Calculated properties

| Crystal | Symmetry | System | Functional | Remark | Result |
|---|---|---|---|---|---|
| monoclinic HfO2 | P21/c | Mg on Hf's site next to S on O's site, charge +2, on the O site with 3 Hf at 2.04 to 2.14 Å | r²SCAN | - | Bader atomic charge at a single O site (distance to defect centre: 3.2 Å) -1.30 e; Bader atomic charge at a single O site (distance to defect centre: 3.3 Å) -1.30 e; Bader atomic charge at a single O site (distance to defect centre: 3.5 Å) -1.30 e; q_Bader(Hf) averaged over 2 atoms 3.6 Å from the defect center 2.63 e; Bader atomic charge at a single O site (distance to defect centre: 3.7 Å) -1.36 e; Bader atomic charge at a single O site (distance to defect centre: 3.8 Å) -1.37 e |
| hydroxylated bixbyite In2O3(111), with 3.4 bridging OH per nm² | - | surface O atom (bonded to H and 3 In; 0.8 Å below the adsorbate-free surface's top heavy atom) beside reacted acetic acid (split into C2H3O2 (on In) and H (on O)), coverage 0.56 per nm² | r2SCAN on r2SCAN+rVV10 geometries | other products may be lower | atoms-in-molecules (AIM) charge on O in the ground state -1.31 e; Bader charge of O with the core hole (hole charge included) -0.86 e |